We ran r2SCAN on Na7Pb5Pd3 (P31m, trigonal) and found that its crystal density is 6.23 g/cm³, its cohesive energy Ec is 2.50 eV/atom and its density of states at the Fermi level is 0.72 per eV per atom.
When double perovskite CoMnO6Y2 is calculated with PBE, the crystal density is 5.82 g/cm³, the energy relative to competing phases is 33 meV per atom and the cohesive energy Ec is 6.08 eV/atom.
When beryllium polyphosphate (BeP2O6) (C2, monoclinic) is calculated with r2SCAN, the crystal density is 2.79 g/cm³, the energy relative to competing phases is 6 meV per atom and the cohesive energy Ec is 5.57 eV/atom.
When AsLaPt (P63/mmc, hexagonal) is calculated with r2SCAN+rVV10, the crystal density is 10.16 g/cm³, the energy relative to competing phases is -61 meV per atom, the cohesive energy Ec is 5.93 eV/atom and the density of states at the Fermi level is 0.19 per eV per atom.
We ran r2SCAN+U on iron titanium trioxide (FeTiO3) (P-1, triclinic) and found that its crystal density is 4.74 g/cm³ and its energy relative to competing phases is -15 meV per atom. In the lab, FeTiO3 (ilmenite, R-3) shows a density of 4.7 g/cm³.
We ran r2SCAN+rVV10 on KNaPbCl6 (P-31c) and found that its crystal density is 2.99 g/cm³, its energy relative to competing phases is 37 meV per atom and its cohesive energy Ec is 2.95 eV/atom.
We ran r2SCAN on Lu2O9Pm4 (C2/m, monoclinic) and found that its crystal density is 8.15 g/cm³ and its energy relative to competing phases is 10 meV per atom.
We ran PBEsol on AuBe5-type Ni5Zr and found that its crystal density is 8.86 g/cm³ and its density of states at the Fermi level is 1.16 per eV per atom.
When Co5H3 (C2/m) is calculated with r2SCAN, the crystal density is 8.40 g/cm³, the energy relative to competing phases is 108 meV per atom, the cohesive energy Ec is 3.72 eV/atom and the density of states at the Fermi level is 0.60 per eV per atom.
We ran r2SCAN on vysotskite (palladium monosulfide) and found that its crystal density is 6.61 g/cm³ and its cohesive energy Ec is 3.99 eV/atom. As measured, it has a density of 6.6 g/cm³ (tetragonal, 298.15 K) and a cohesive energy of 3.8 eV per atom.
We ran r2SCAN on Re2Co3Si (P63/mmc) and found that its crystal density is 14.03 g/cm³, its energy relative to competing phases is -12 meV per atom, its cohesive energy Ec is 5.83 eV/atom and its density of states at the Fermi level is 0.54 per eV per atom.
When Cs2AgInCl6 double perovskite (Fm-3m) is calculated with r2SCAN, the crystal density is 4.00 g/cm³, the energy relative to competing phases is -20 meV per atom and the cohesive energy Ec is 3.13 eV/atom.
When B4RhSc (Cmmm, orthorhombic) is calculated with PBE, the crystal density is 5.56 g/cm³, the energy relative to competing phases is 10 meV per atom, the cohesive energy Ec is 6.41 eV/atom and the density of states at the Fermi level is 0.20 per eV per atom.
When NSbU (P4/nmm, tetragonal) is calculated with r2SCAN+rVV10, the crystal density is 9.81 g/cm³, the energy relative to competing phases is 65 meV per atom, the cohesive energy Ec is 5.71 eV/atom and the density of states at the Fermi level is 0.20 per eV per atom.
When Co3LaNi2 (Cmmm, orthorhombic) is calculated with r2SCAN, the crystal density is 8.30 g/cm³, the energy relative to competing phases is 89 meV per atom, the cohesive energy Ec is 4.62 eV/atom and the density of states at the Fermi level is 0.84 per eV per atom.
We ran r2SCAN on CoCuLu2O6 (P21/c, monoclinic) and found that its crystal density is 9.22 g/cm³ and its cohesive energy Ec is 5.86 eV/atom.
We ran r2SCAN+rVV10 on orthorhombic potassium metaniobate and found that its crystal density is 4.65 g/cm³ and its cohesive energy Ec is 6.08 eV/atom. In the lab, it shows a density of 4.62 g/cm³ (distorted perovskite).
When LuTi3 (P63/mmc, hexagonal) is calculated with r2SCAN, the crystal density is 6.68 g/cm³, the energy relative to competing phases is 127 meV per atom, the cohesive energy Ec is 4.47 eV/atom and the density of states at the Fermi level is 0.98 per eV per atom.
We ran r2SCAN on protactinium(II) oxide (PaO) (Fm-3m, cubic) (no spin) and found that its crystal density is 13.77 g/cm³, its cohesive energy Ec is 7.16 eV/atom and its density of states at the Fermi level is 2.04 per eV per atom. Measurements on PaO (NaCl type, Fm-3m) find a density of 13.43 g/cm³ (X-ray density, X-ray powder diffraction).
We ran r2SCAN on C2CaCuO6 (P21/c, monoclinic) and found that its crystal density is 3.45 g/cm³, its energy relative to competing phases is 11 meV per atom and its cohesive energy Ec is 5.61 eV/atom.
We ran r2SCAN+U+rVV10 on chromic arsenate (CrAsO4) (I41md, tetragonal) and found that its crystal density is 5.55 g/cm³ and its energy relative to competing phases is -47 meV per atom.
When Ca3Ho4O9 (C2/m, monoclinic) is calculated with r2SCAN, the crystal density is 6.89 g/cm³ and the energy relative to competing phases is 59 meV per atom.
We ran r2SCAN on FeS6V3 (P6322, hexagonal) and found that its crystal density is 4.09 g/cm³, its energy relative to competing phases is 59 meV per atom, its cohesive energy Ec is 4.65 eV/atom and its density of states at the Fermi level is 0.41 per eV per atom.
When B4ErIr4 (P42/nmc, tetragonal) is calculated with PBE, the crystal density is 15.04 g/cm³, the energy relative to competing phases is 43 meV per atom and the density of states at the Fermi level is 0.40 per eV per atom.